First-principles data

* MoPt2Cu in Pmmm: DFT-HSE06 (remark: without LO-TO splitting) highest zone-center phonon 223 cm-1
* vanadium sesquisulfide in R3̄c, at 4 GPa: DFT-r2SCAN (remark: without LO-TO splitting) highest zone-center phonon 450 cm-1
* Ga₄PAsSb₂ in Pmm2, under uniaxial strain of +1.5% in the [010] direction: SevenNet-0+D3(BJ) (machine-learned potential) (remark: without LO-TO splitting) highest zone-center phonon 308 cm-1
* NiFe₂W in P4/mmm, at 7.5 GPa: DFT-r2SCAN (remark: without LO-TO splitting) highest zone-center phonon 294 cm-1